First-principles data

formula; symmetry; theory; density of electronic states g(E) within roughly 0.2 eV on either side of the Fermi level [states/eV per atom]
Pb2Si3; R-3m; BEEF-vdW; 0.103